Q: What does HSE06 on r²SCAN geometries give for an O atom (bonded to 1 In, 1 Ga and 1 Zn; 3.53 Å from the defect) at an O vacancy holding two H (charge 0; as two H on metals; the missing O was bonded to 2 Ga and 1 Zn; nearest metals Ga at 1.9 Å, Zn at 2.1 Å, Ga at 2.5 Å, Ga at 3.1 Å and Zn at 3.4 Å) in amorphous InGaZnO4 (remark: such values missed their lab check; a learned potential made the glass)?
A: The ¹⁷O quadrupole coupling constant (C_Q) is 5.49 MHz.